DFT results

single layer of SnS-type GeSe, uniform polarization reversal at fixed lattice
functional: r2SCAN+rVV10
remark: not checked against measurements; the gap closes away from the polar form, so it's sensitive to the k-mesh
polarization switching barrier: 391.85 meV per 4-atom cell

single layer of SnS-type GeS, at -2% strain along the armchair axis with the other axis held, uniform polarization reversal at fixed lattice
functional: HSE06 on r2SCAN+rVV10 geometries
remark: not checked against measurements; not at this method's own saddle
polarization switching barrier: 496.68 meV per 4-atom cell

an SnS-type monolayer of SnTe, at +1% biaxial strain, uniform polarization reversal at fixed lattice
functional: r2SCAN+rVV10
remark: not checked against measurements
polarization switching barrier: 16.50 meV per 4-atom cell

single layer of SnS-type SnSe, at -1% biaxial strain, uniform polarization reversal at fixed lattice
functional: r2SCAN+rVV10
remark: not checked against measurements
polarization switching barrier: 51.62 meV per 4-atom cell

SnS monolayer (SnS structure type), at -1% biaxial strain, uniform polarization reversal at fixed lattice
functional: HSE06 on r2SCAN+rVV10 geometries
remark: not checked against measurements; not at this method's own saddle
polarization switching barrier: 74.25 meV per 4-atom cell